First-principles data

HfP2O7 (P21/c)
functional: r2SCAN
modulus of rigidity: 32 GPa
tensile modulus: 83 GPa

titanium tantalum oxide TiTaO<sub>4</sub> (No. 31)
functional: r2SCAN
modulus of rigidity: 95 GPa
tensile modulus: 244 GPa

Bi2SnS4 (R-3m)
functional: r2SCAN+rVV10
modulus of rigidity: 20 GPa
tensile modulus: 52 GPa

iron gallium nitride FeGaN<sub>2</sub> (No. 33)
functional: r2SCAN
modulus of rigidity: 81 GPa
tensile modulus: 212 GPa

tungsten oxide WO<sub>2</sub> (No. 60)
functional: r2SCAN+rVV10
modulus of rigidity: 129 GPa
tensile modulus: 337 GPa

Ca-Sm-Ni compound CaSm<sub>2</sub>Ni<sub>2</sub> (No. 166)
functional: r2SCAN
modulus of rigidity: 12 GPa
tensile modulus: 33 GPa

ordered Cs<sub>0.5</sub>K<sub>0.5</sub>I (No. 166)
functional: r2SCAN+rVV10
modulus of rigidity: 6 GPa
tensile modulus: 15 GPa

Co<sub>2</sub>Zr<sub>2</sub>GeTe (No. 160)
functional: r2SCAN
modulus of rigidity: 85 GPa
tensile modulus: 213 GPa

cesium tin telluride Cs<sub>2</sub>SnTe<sub>4</sub> (No. 62)
functional: r2SCAN+rVV10
modulus of rigidity: 10 GPa
tensile modulus: 25 GPa

La-Pr-Ga compound LaPr<sub>4</sub>Ga (No. 164)
functional: PBEsol
modulus of rigidity: 17 GPa
tensile modulus: 43 GPa

ZnGaAsS (R3m)
functional: r2SCAN+rVV10
modulus of rigidity: 42 GPa
tensile modulus: 106 GPa

Hf<sub>3</sub>B<sub>4</sub>N (No. 166)
functional: r2SCAN
modulus of rigidity: 225 GPa
tensile modulus: 525 GPa